WC gives P substituting for S (site 5 of 6) in Cd3HgZn2S6 (P3m1) (1 in 18) (remark: doubtful) a net spin moment of the cell of 0.391 μB and a largest spin moment on one atom of 0.087 μB.
RS-DDH predicts that a neutral Rb self-interstitial in rubidium hydrosulfide (RbHS) (R3m) (periodic cell with 36 atoms) (remark: doubtful) has a net spin moment of the cell of 1 μB.
rVV10 gives a neutral Br monovacancy (site 1 of 3) in NbTeBr<sub>3</sub> (P2/c) (periodic cell with 40 atoms) a net spin moment of the cell of 1 μB and a largest spin moment on one atom of 0.442 μB.
r2SCAN predicts that S on the Cl site in HgMnRb<sub>2</sub>Cl<sub>6</sub> (I4/mmm) (1 in every 18 substituted) (remark: not the ground state) has a net spin moment of the cell of 14 μB and a largest spin moment on one atom of 4.322 μB.
r2SCAN+rVV10 gives neutral H in an interstitial position in strontium stannate (SrSnO<sub>3</sub>) (P2<sub>1</sub>/m) (periodic cell with 30 atoms) a net spin moment of the cell of 1 μB and a largest spin moment on one atom of 0.176 μB.
SCAN+rVV10 predicts that Cr on the Ti site in rhombohedral barium titanate (dopant: Cr, 25%) has a net spin moment of the cell of 2 μB and a largest spin moment on one atom of 1.903 μB.
PBEsol+D3(BJ) gives Ba on the Cs site (site 2 of 2) in Cs<sub>3</sub>As<sub>2</sub>Cl<sub>9</sub> (P-3m1) (1 in every 6 substituted) a net spin moment of the cell of 1 μB and a largest spin moment on one atom of 0.387 μB.
r2SCAN predicts that a neutral Al interstitial in TaCrAlC (P-6m2) (32-atom cell) (remark: doubtful) has a net spin moment of the cell of 13.64 μB.
TASK predicts that Bi on the S site in chalcopyrite copper gallium sulfide (1 in every 16 substituted) has a net spin moment of the cell of 1 μB and a largest spin moment on one atom of 0.219 μB.
r2SCAN+rVV10 gives Pb on the In site in InScLa<sub>2</sub>O<sub>6</sub> (P2<sub>1</sub>/c) (1 in every 4 substituted) a net spin moment of the cell of 1 μB and a largest spin moment on one atom of 0.157 μB.
PBEsol gives Na on the Mg site in wolframite-type magnesium tungstate (P2/c) (1 in every 4 substituted) a net spin moment of the cell of 1 μB and a largest spin moment on one atom of 0.113 μB.
SOGGA predicts that Ca on the Sc site in IrSc<sub>3</sub>O<sub>6</sub> (R-3) (1 in every 12 substituted) has a net spin moment of the cell of 0.999 μB and a largest spin moment on one atom of 0.345 μB.
HSE06 gives a neutral Cr-on-Cu antisite defect in Cr<sub>3</sub>Cu<sub>2</sub>SbSe<sub>8</sub> (R-3m) (periodic cell with 28 atoms) a net spin moment of the cell of 20.92 μB and a largest spin moment on one atom of 3.515 μB.
LDA gives a neutral Sb-on-Ga antisite defect (site 5 of 5) in Al<sub>2</sub>Ga<sub>5</sub>As<sub>4</sub>Sb<sub>3</sub> (P1) (periodic cell with 42 atoms) (remark: doubtful) a net spin moment of the cell of 0.246 μB and a largest spin moment on one atom of 0.062 μB.
r2SCAN gives Ag on the Pd site (site 1 of 5) in Pd<sub>14</sub>VMg (P4/mmm) (1 in every 28 substituted) (remark: doubtful) a net spin moment of the cell of 2.046 μB.
HSE06+D3(BJ) predicts that a neutral W vacancy (site 1 of 2) in VW2TaS8 (P3m1) (36-atom cell) (remark: doubtful) has a net spin moment of the cell of 5.724 μB.
LDA predicts that Mo substituting for As (6-fold site) in alpha-As2Te3 (C2/m) (12.5% Mo) has a net spin moment of the cell of 2.97 μB and a largest spin moment on one atom of 2.482 μB.
EV93 gives a neutral N interstitial in GaAlBN3 (Cmc21) (24-atom cell) a net spin moment of the cell of 1 μB and a largest spin moment on one atom of 0.275 μB.
r2SCAN+rVV10 predicts that a neutral Mo monovacancy in MoYN<sub>3</sub> (Ama2) (periodic cell with 30 atoms) has a net spin moment of the cell of 2 μB and a largest spin moment on one atom of 0.460 μB.
PBEsol predicts that a neutral O monovacancy (site 4 of 4) in cobalt pyrophosphate (Co<sub>2</sub>P<sub>2</sub>O<sub>7</sub>) (P2<sub>1</sub>/c) (periodic cell with 44 atoms) (remark: not the ground state) has a net spin moment of the cell of 24 μB and a largest spin moment on one atom of 2.563 μB.
TASK gives B on the Si site in gittinsite (ZrCaSi<sub>2</sub>O<sub>7</sub>) (1 in every 6 substituted) a net spin moment of the cell of 1 μB and a largest spin moment on one atom of 0.691 μB.
r2SCAN+rVV10 gives Hf on the Ta site in TaVO<sub>4</sub> (I4<sub>1</sub>md) (1 in every 6 substituted) a net spin moment of the cell of 11 μB and a largest spin moment on one atom of 1.623 μB.
TM gives Pb on the Al site in Al<sub>2</sub>B<sub>5</sub>N<sub>7</sub> (C2) (1 in every 6 substituted) a net spin moment of the cell of 1 μB and a largest spin moment on one atom of 0.168 μB.
r2SCAN gives Ga on the As site in Ca<sub>3</sub>AsP<sub>2</sub> (P-62m) (1 in every 6 substituted) a net spin moment of the cell of 2 μB and a largest spin moment on one atom of 0.307 μB.